Calculations on the gas-phase reaction TeMe(CF3) → TeMe + CF3 with ωB97M(2)//PBE0-D3(BJ) (remark: spin-orbit coupling is treated only roughly) yield a bond dissociation enthalpy, ΔH_298 of 223.3 kJ mol⁻¹. Calculations on the gas-phase reaction CuCp(py) → CuCp + pyridine (py: pyridine) with PBE0-D3(BJ) (remark: this method missed its lab check) yield a bond dissociation enthalpy, ΔH_298 of 159.5 kJ mol⁻¹ and a reaction entropy at 298 K and 1 bar of 128 J/(mol K). With PBE0-D3(BJ), we obtain for the gas-phase reaction GaH2(NHtBu) → GaH2 + NHtBu (remark: not checked against measurements) a bond dissociation enthalpy, ΔH_298 of 351.7 kJ mol⁻¹ and a reaction entropy at 298 K and 1 bar of 177 J/(mol K). Calculations on the gas-phase reaction Ti(OiPr)4 → Ti(OiPr)3 + OiPr with ωB97M(2)//PBE0-D3(BJ) (remark: not checked against measurements) yield a bond dissociation enthalpy, ΔH_298 of 410.6 kJ mol⁻¹. Calculations on the gas-phase reaction Ti(iPr)Cl3 → TiCl3 + iPr with ωB97M-V//PBE0-D3(BJ) (remark: unsure, as CCSD(T) disagrees) yield a bond dissociation enthalpy, ΔH_298 of 183.9 kJ mol⁻¹, a ΔG_rxn at 298 K and 1 bar of 130 kJ mol⁻¹, a ΔG_rxn at 500 K and 1 bar of 93 kJ mol⁻¹ and a ΔG_rxn at 700 K and 1 bar of 57 kJ mol⁻¹. With PBE0-D3(BJ), we obtain for the gas-phase reaction Ru(iPr-amd)2(CO)2 → Ru(iPr-amd)2(CO) + CO (iPr-amd: N,N'-diisopropylacetamidinato) (remark: this method missed its lab check) a bond dissociation enthalpy, ΔH_298 of 208.9 kJ mol⁻¹ and a reaction entropy at 298 K and 1 bar of 179 J/(mol K). Calculations on the gas-phase reaction AlCl2(acac) → AlCl(acac) + Cl (acac: acetylacetonato) with ωB97M(2)//PBE0-D3(BJ) (remark: not checked against measurements) yield a bond dissociation enthalpy, ΔH_298 of 524.6 kJ mol⁻¹. With PBE0-D3(BJ), we obtain for the gas-phase reaction InH3(OH2) → InH3 + H2O (remark: this method missed its lab check) a bond dissociation enthalpy, ΔH_298 of 42.2 kJ mol⁻¹ and a reaction entropy at 298 K and 1 bar of 104 J/(mol K). Calculations on the gas-phase reaction Ga(OH) → Ga + OH with PBE0-D3(BJ) (remark: not checked against measurements) yield a bond dissociation enthalpy, ΔH_298 of 442.1 kJ mol⁻¹ and a reaction entropy at 298 K and 1 bar of 105 J/(mol K). With PBE0-D3(BJ), we obtain for the gas-phase reaction GeMe3(iPr-amd) → GeMe3 + iPr-amd (iPr-amd: N,N'-diisopropylacetamidinato) (remark: not checked against measurements) a bond dissociation enthalpy, ΔH_298 of 305.5 kJ mol⁻¹ and a reaction entropy at 298 K and 1 bar of 213 J/(mol K). Calculations on the gas-phase reaction Si(NMe2)2(OiPr)2 → Si(NMe2)2(OiPr) + OiPr with r2SCAN-D4//PBE0-D3(BJ) (remark: not checked against measurements) yield a bond dissociation enthalpy, ΔH_298 of 483.0 kJ mol⁻¹. With ωB97M-V//PBE0-D3(BJ), we obtain for the gas-phase reaction Zn(allyl)Me → ZnMe + allyl (remark: not checked against measurements) a bond dissociation enthalpy, ΔH_298 of 239.3 kJ mol⁻¹, a ΔG_rxn at 298 K and 1 bar of 198 kJ mol⁻¹, a ΔG_rxn at 500 K and 1 bar of 167 kJ mol⁻¹ and a ΔG_rxn at 700 K and 1 bar of 137 kJ mol⁻¹.